{"compound": "GeMoSi", "space_group": "I4mm", "method": "revPBE", "electronic density of states near the Fermi level (within about 0.2 eV) [states/eV per atom]": 0.130}